First-principles data

At the DFT (PBEsol) level, the band of the Si-O stretch of OH bonded to Hf and Si (one mode per cell) at the reacting site before the step O-HfI3* + H2O → O-HfI2(OH)* + HI (earlier: HfI4 binds at O-H and loses I as HI) on α-cristobalite SiO2(101) with 4.9 single silanols per nm² (1.6 nm² cell) (remark: not checked against measurements; less sure, as it couples to atoms that were held; rough, from few k-points) shows an integrated IR absorption intensity per cell, summed over both in-plane polarisations of 440 km/mol.